Calculated properties

crystal; system; functional; remark; ¹⁷O quadrupole coupling C_Q (eQV_zz/h) [MHz]
reduced-density amorphous InGaZnO₄ (ρ = 4.75 g cm⁻³); "O atom (bonded to 2 Ga and 2 Zn; 3.71 Å from the defect) at interstitial H (charge -1; as a hydroxyl; nearest metals Ga at 2.4 Å, In at 2.5 Å, In at 2.6 Å, In at 2.8 Å and Ga at 3.0 Å)"; HSE06 on r2SCAN geometries; "such values missed their lab check; a learned potential made the glass; it may ionize in a larger cell; metals trap two of the electrons, and in HSE06 such forms are almost never as stable as charge +1"; -3.01